Computed values

At the HSE06 level, an N dangling bond (backed by two Si) with Se in place of the N near the interface of nitrided SiO2 on Si0.75Ge0.25(110) strained to Si (0.2 Å into the Si0.75Ge0.25 from interface 2) (remark: one site in one model; shallow levels aren't counted) shows a stable charge state across the Si0.75Ge0.25 band gap of 0.00 e.